CH2C(CH)OH(a) → CH2C(CH)O(a) + H(a) on the Ru(0001) facet by RPBE//rev-vdW-DF2 => activation barrier from the adsorbed reactant 0.77 eV
bond scission of adsorbed Al(C2H5)(CH3) that gives Al(CH3)* and C2H5* on the Al-terminated (110) surface of Al3Ta by RPBE//rev-vdW-DF2 (remark: the top lies below the separated reactants or products) => activation barrier from the adsorbed reactant 0.12 eV
elementary step *CH2N → *CH2 + *N on the Hf/N-terminated (100) facet of HfN by rev-vdW-DF2 (remark: this method missed its lab check; the program warned about an electronic state) => activation barrier from the adsorbed reactant 1.74 eV
reaction cyclo[C(CH2CH3)CH2CH2CHCH]* → EtCpH* + H* on Si-terminated NiSi2(111), EtCpH: 1-ethylcyclopentadiene by r2SCAN+rVV10//rev-vdW-DF2 (remark: the same calculation in rev-vdW-DF2 missed its lab check; the barrier may be too low, as DFT didn't follow the whole path) => activation barrier from the adsorbed reactant 1.21 eV